1. Mg$_3$PdPt [Cmcm]: r²SCAN enthalpy of formation -0.7 eV/atom
2. RbNbO(SO$_4$)$_2$ [Pnma]: r2SCAN+SOC spin splitting ΔE$_{VB}$ 0.00 meV, k-linear spin-splitting coefficient of the valence band 0.00 eV Å, conduction-electron spin splitting 0.00 meV, CB spin-splitting coefficient α 0.00 eV Å
3. Sc3Ta2WC6 [C2/m]: r²SCAN Drude plasma frequency 4.34 eV, root-mean-square Fermi velocity 6.66 ×10⁵ m/s, resistivity–mean free path product (ρλ) 17.7 ×10⁻¹⁶ Ω m², minimum plasma frequency 4.16 eV, largest principal value of ω$_p$ 4.50 eV, ρλ product along the best axis 16.4 ×10⁻¹⁶ Ω m²
4. CrMn$_2$Fe$_5$ [I4/mmm]: r2SCAN+SOC MAE per unit volume 1.04 MJ/m³, magnetocrystalline anisotropy (MCA) 0.080 meV per magnetic atom, μ₀H_a 1.4 T, magnetic hardness parameter κ 0.60, upper bound on (BH)_max 730 kJ/m³, magnetization due to electron spin 1.92 T
5. Mg$_2$SnN [P6$_3$/mmc], 119Sn Mössbauer spectrum: r²SCAN isomer shift at Sn nuclei (CaSnO$_3$ or SnO$_2$ standard) 2.51 mm/s, tin quadrupole splitting Δ 2.03 mm/s, tin electric field gradient (V$_{zz}$) -24.5 ×10²¹ V/m², η of the EFG at Sn 0.00
6. HfP$_2$O$_7$ [P2$_1$/c]: HSE06 calculated E$_{gap}$ 7.1 eV
7. CaBi3O6 [R-3]: r²SCAN color coordinate L* 47, a* -1, CIELAB b* 2, chroma in the CIE L*a*b* colour space 2
8. Cs$_2$Sn(IO$_3$)$_6$ [R$\bar{3}$]: r2SCAN shifted to the HSE06 gap direct-transition absorption onset at α = 1 × 10⁴ cm⁻¹ 4.74 eV, calculated onset energy in excess of the band gap E$_g$ 0.13 eV, direct-transition absorption onset at α = 10 × 10⁴ cm⁻¹ 4.79 eV, linear absorption coefficient (direct transitions, 589 nm) 0.00 per μm, ideal solar cell efficiency for a 0.5 μm thick absorber with direct absorption only 0.0 %